Simulation summary

[r²SCAN+rVV10] alpha-cristobalite SiO2 (101) surface carrying 4.9 × 10¹⁴ single silanols/cm², band of the skeletal bend at O bonded to C and Hf (mixed with the skeletal bend at Hf bonded to two Cl and four O; one mode per cell) at the reacting site after the step O-HfCl3* + HCOOH → O-HfCl2(O2CH)* + HCl (earlier: HfCl4 binds at O-H and loses Cl as HCl), 1.6 nm² cell (remark: the product may have lower forms): participation of the named motion in the band = 61 %
[DD-r²SCAN] monoclinic HfO2 (space group P21/c), F on O's site next to Nb on Hf's site, in its lowest form at each charge (remark: the pair may not be bound; not checked against measurements): minimum eigenvalue of the elastic dipole tensor P(q = +2), electron chemical potential at the VBM (positive for a defect that expands the host) = -11.6 eV, median eigenvalue of Pij for q = +2 and EF = Ev (positive = lattice expansion) = -0.6 eV, largest principal value of the elastic dipole tensor in charge state +2 with the Fermi level at the VBM (positive for lattice expansion) = -0.4 eV
[LAK ΔSCF on r²SCAN geometries] amorphous InGaZnO_x (In/Ga/Zn molar ratio 3/2/1), O atom (neighbours In at 2.06 Å (which has 5 O), In at 2.07 Å (5 O), In at 2.08 Å (6 O); 2.41 Å from the defect) at an O vacancy (charge +2; the missing O was bonded to 4 In; nearest metals In at 2.4 Å, In at 2.4 Å, In at 2.6 Å, In at 2.7 Å and Ga at 3.3 Å) (remark: not checked against measurements; a learned potential made the glass; includes a lasting rearrangement of the glass; without the cell's charged background, about 0.2 eV higher per unit of positive charge): O 1s XPS binding energy shift vs. the mean over O atoms in the defect-free film = -0.28 eV
[PBEsol on r²SCAN+rVV10 geometries] free-standing ZrO2 slab (parent phase: monoclinic P21/c, orientation: (001), cation layers: 6), 2×1 cell, bare, doped with 1 Ti for Zr per 54 Å² cell, dopants in the second cation layer (remark: the same calculation in r2SCAN+rVV10 missed its lab check): Ti seg. energy vs. mid-film position (favorable when negative) = -0.177 eV per Ti
[hybrid DFT (HSE06)] Ge4SeS3 (space group P-1), molybdenum substitutional on germanium (Mo_{Ge}), an ordered alloy, on the 2i site with 3 S neighbours at a mean 2.44 Å (remark: a charge may not be stable; less sure for a partly filled d or f shell): acceptor ionization energy (0/-) = 1.17 eV, (0/-) charge transition level below the CBM = 0.47 eV, (-/2-) charge transition level above the VBM = 1.38 eV, (-/2-) charge transition level below the CBM = 0.26 eV
[optB88-vdW//rev-vdW-DF2] CH3CHI adsorbed on the MeCp-precovered Ru(0001) surface (1.9 MeCp/nm²), 1.59 nm² cell (remark: the same calculation in rev-vdW-DF2 missed its lab check on clean surfaces; an adsorbed state may be short-lived): ΔE_form with CH4, HI and H2 gases as the energy reference = 1.99 eV
[DFT (r2SCAN)] amorphous In-Zn oxide (In:Zn = 2:1), O atom (bonded to 4 In; 3.79 Å from the defect) at interstitial H (charge -1; as H on metal; nearest metals In at 1.8 Å, In at 2.1 Å, In at 2.4 Å, Zn at 3.0 Å and Zn at 3.1 Å) (remark: such values missed their lab check; a learned potential made the glass; usually not the lowest form at this charge): ¹⁷O NMR quadrupolar coupling parameter C_Q = 1.86 MHz, asymmetry parameter of the nuclear quadrupole interaction = 0.55
[rev-vdW-DF2] reaction Ni(iPr-amd)2* → Ni(iPr-amd)* + iPr-amd* on Ni/Si-terminated NiSi(010) (axes b < a < c), iPr-amd: N,N'-diisopropylacetamidinate (remark: this method missed its lab check; the surface itself rearranges): forward barrier Ea,fwd, referenced to the adsorbed reactant = 0.29 eV
[r²SCAN on r²SCAN+rVV10 geometries] free-standing (001) slab of antipolar orthorhombic (Pbca) Hf0.5Zr0.5O2 with 6 cation layers, indexed on a 10.0 × 5.2 × 5.1 Å cell, Hf and Zr in alternate planes, bare, doped with 2 Gd for Hf and 1 O vacancy per 53 Å² cell, dopants in the second cation layer (remark: the same calculation in r2SCAN+rVV10 missed its lab check; includes a lasting rearrangement of the host; the doped film is only metastable with the dopants in the middle; includes a rearrangement of a face with the dopants in the middle): energy change on dopant segregation from the film center (negative if energetically preferred) = -0.610 eV per Gd
[ωB97X-D3(BJ)] protonolysis reaction Ta(NH2)2Cl3(g) + NH3(g) → Ta(NH2)3Cl2(g) + HCl(g): length of the first reactant's tantalum–chlorine bond undergoing reaction = 2.33 angstrom, MBO(Ta–Cl) for the reacting bond in the first reactant = 1.06, net charge on the Ta atom in reactant 1 by Hirshfeld partitioning = 0.67 e, separation between the H and N atoms of the second reactant's reacting bond = 1.01 angstrom, Mayer bond order of the second reactant's reacting hydrogen–nitrogen bond = 1.00
[RPBE on rescaled r²SCAN geometries] Mo3Al (space group Pm-3n), interstitial boron (B_{i}), most stable site, B next to 5 Mo and 2 Al, B taken from B2H6 with release of H2 (remark: not checked against measurements): solution energy E_sol excluding zero-point energy = 2.44 eV, energy of solution corrected for zero-point vibrations using r2SCAN frequencies = 2.12 eV
[DFT (r2SCAN)] amorphous InGaZnO_x (In/Ga/Zn molar ratio 4/1/1), O atom (neighbours In at 2.12 Å (which has 6 O), In at 2.15 Å (4 O), In at 2.22 Å (6 O), In at 2.33 Å (5 O); 2.38 Å from the defect) at an O vacancy (charge 0; the missing O was bonded to 4 In; nearest metals In at 1.6 Å, In at 1.9 Å, In at 2.0 Å, In at 2.7 Å and In at 3.6 Å) (remark: not checked against measurements; a learned potential made the glass; with the core hole its sign may differ): initial-state O 1s core-level binding energy shift relative to the O average in the defect-free film = 0.15 eV, defect-induced initial-state shift in the O 1s binding energy of the same atom = 0.43 eV